Crystal & Case & Functional & Remark & Minimum Ru-Ti distance between adsorbate Ru and surface Ti [Å] & Minimum C-Ti distance between adsorbate C and surface Ti [Å] & Maximum change in Ru–C bond length upon adsorption [Å] \\
\hline
(2,4-dimethylpentadienyl)(ethylcyclopentadienyl)ruthenium adsorbed on TiN(111), with a full layer of O in the places of the next N & coverage 1.08 × 10¹⁴ cm⁻², molecular state & r²SCAN+rVV10 & an idealized termination; a bond of the surface opens & 2.78 & 2.63 & 0.058 \\